First-principles data

* Al4LiCsSb2Te4 [Imm2, No. 44]: DFT-HSE06 calculated smallest direct gap 1.81 eV, calculated SOC-corrected band gap 1.65 eV
* ZnMgTe2 [P-4m2, No. 115]: DFT-HSE06 calculated smallest direct gap 2.54 eV
* ZrRaKSbO6 [P4/nmm, No. 129]: DFT-HSE06 calculated smallest direct gap 4.85 eV
* Tl2TeO3 [Pban]: DFT-HSE06 calculated smallest direct gap 2.91 eV, calculated SOC-corrected band gap 2.83 eV